Computed values

r2SCAN ΔSCF on r2SCAN+rVV10 geometries run on hydroxylated bixbyite In2O3(111), with 3.4 bridging OH per nm², Cl atom (in Cl3Hf; bonded to Hf, and to In of the surface) of reacted HfCl4 (split into Cl3Hf (on In and O) and Cl (on In)), coverage 0.56 per nm² (remark: its lab check passed, but had no case like this; other products may be lower) finished: core-level Cl 2p3/2 binding energy (from the vacuum level of the adsorbate-free surface, calibrated to one measured line) = 202.71 eV